DFT results

- NiCo₂Fe (#119), biaxially strained by +0.8% in the (001) plane: DFT-r2SCAN net spin moment 1.75 μB/atom
- C16H24F4CuN2 (C2): r²SCAN+D3(BJ) heat of formation -0.40 eV/atom
- ScSbSe₃ (#11), biaxially strained by -0.8% in the (001) plane: HSE06+D3 a-axis lattice constant 6.933 Å, unit cell dimension b 3.849 Å, unit cell dimension c 9.861 Å, volumetric mass density 5.095 g cm⁻³, average nearest-neighbour interatomic distance 2.665 Å, shortest center-to-vertex distance in the Sc coordination polyhedron 2.699 Å
- PbSi3 (Pmmn): DFT (LDA) D(E) averaged from about 0.2 eV below to about 0.2 eV above E_F 0.054 states/eV per atom
- Ba2MnSe4 (Fmmm), -3% uniaxial strain along [100], other dimensions held: PET-OMat-S (machine-learned potential) (remark: not the ground state) energy difference ΔE with respect to the unstrained lattice 5.583 meV/atom, uniaxial tensile stress (negative in compression) -2.170 GPa
- InAu₄ (#87): PET-OMAD-S (machine-learned potential) average volume per atom 17.7 A^3/atom
- Zn₄PbS₃Se₂ (#160): vdW-DF-cx heat of formation -0.65 eV/atom
- PbSrTeO₆ (#149): DFT-HSE06 theoretical smallest direct gap 3.547 eV